First-principles data

GaInO$_{6}$Zn$_{3}$ (R3m, No. 160), substitutional Cd on the In site, sublattice concentration 1/4
functional: HSE06
computed maximum gap around the Fermi energy: 2.253 eV
computed energy gap between occupied and unoccupied states: 0.000 eV
largest atomic spin magnetic moment: 0.151 Bohr magnetons
experiment: GaInO6Zn3 (amorphous): optical gap = 2.95 eV (298 K, nominal target composition, film Zn content differs, Tauc plot)

Mg2Zn2TeSe3 (Fmm2), Ga substituting for Zn, 25% Ga
functional: PW91
computed maximum gap around the Fermi energy: 0.903 eV
computed energy gap between occupied and unoccupied states: 0.000 eV

C$_{2}$PbSi (P3m1, No. 156), substitutional Ga on the Pb site (site 2 of 4), doped with 25% gallium
functional: PBE
computed maximum gap around the Fermi energy: 0.207 eV
computed energy gap between occupied and unoccupied states: 0.000 eV

Na$_{2}$O$_{4}$S-V
functional: PBE
computed maximum gap around the Fermi energy: 5.315 eV
computed energy gap between occupied and unoccupied states: 5.315 eV

ordered Ge$_{0.25}$Si$_{0.75}$ (Pm, No. 6), neutral missing Ge atom (site 3 of 3), supercell size: 24 atoms
functional: PBE
remark: doubtful: the cells may differ in a second way, such as a distortion that only some of them made, so their differences needn't come from the stated change
computed maximum gap around the Fermi energy: 0.353 eV
computed energy gap between occupied and unoccupied states: 0.353 eV

MnS$_{2}$Zn (Cm, No. 8)
functional: PBE0
computed maximum gap around the Fermi energy: 3.778 eV
computed energy gap between occupied and unoccupied states: 3.778 eV
largest atomic spin magnetic moment: 4.394 Bohr magnetons

ferroelectric orthorhombic O$_{2}$Zr, neutral missing Zr atom, supercell size: 24 atoms
functional: r2SCAN
computed maximum gap around the Fermi energy: 3.026 eV
computed energy gap between occupied and unoccupied states: 0.000 eV
experiment: O2Zr (phase not stated): band gap = 5.8 eV (gate oxide)

O$_{6}$ScY$_{3}$ (R3, No. 146), substitutional Bi on the Y site (site 2 of 3), sublattice concentration 1/9
functional: r2SCAN0
computed maximum gap around the Fermi energy: 5.484 eV
computed energy gap between occupied and unoccupied states: 5.484 eV